Calculated properties

We ran rev-vdW-DF2 on r2SCAN+rVV10 geometries on one Xe atom in borophosphosilicate glass with three B and two P to 14 Si (modelled as Si28B6P4O75) (at one cell's lowest site, centred 2.86 Å from the nearest atom of the undisturbed glass, closest contact Xe to O 3.22 Å) (remark: not checked against measurements; the glass is a bond-switching model) and found that its binding energy of the dissolved species in the host (free gas as zero, negative if bound) is 0.05 eV.